- LaNi<sub>2</sub>SnP (space group #129), (1 0 0) surface plane, t<sub>film</sub> = 8.5 Å: DFT (PBEsol) vacuum work function 3.98 eV
- hexagonal close-packed ruthenium, (10-11) surface plane, t<sub>film</sub> = 4.1 Å: HSEsol vacuum work function 5.16 eV [observed: Ru (P63/mmc): work function = 4.5 eV]
- ZrTa2WC4 (space group I-4m2), (100) surface, 4.5 Å film: DFT (PBEsol) vacuum work function 3.28 eV
- HfV<sub>2</sub>P (space group #63), (1 1 0) surface plane, t<sub>film</sub> = 12.6 Å: r²SCAN+D3(BJ)-ATM vacuum work function 3.84 eV
- Ag2In3 (space group P4/mbm), (100) surface, 7.5 Å film: r2SCAN meta-GGA vacuum work function 4.28 eV
- Ta<sub>2</sub>NbGa<sub>2</sub> (space group #127), (1 0 0) surface plane, t<sub>film</sub> = 6.8 Å: DFT (PBEsol) vacuum work function 4.42 eV
- MgTaRu<sub>2</sub> (space group #225), (1 1 0) surface plane, t<sub>film</sub> = 8.8 Å: r²SCAN+rVV10 vacuum work function 4.55 eV
- TiMnIrGe (space group F-43m), (110) surface, 8.4 Å film: HSE06 hybrid DFT (remark: doubtful) vacuum work function 4.46 eV